* ordered InP$_{0.5}$Sb$_{0.5}$ (space group P1): DFT (LDA) (remark: doubtful: the k-points may have missed a band edge, or a crossing of bands) calculated widest band gap in the vicinity of the Fermi level 0.223 eV, calculated ε(lowest unoccupied) − ε(highest occupied) 0.223 eV
* AsGa$_3$P$_2$ (space group Pmn2$_1$), Sb$_{As}$, 1 of 4 replaced: PBEsol0 calculated widest band gap in the vicinity of the Fermi level 2.255 eV, calculated ε(lowest unoccupied) − ε(highest occupied) 2.255 eV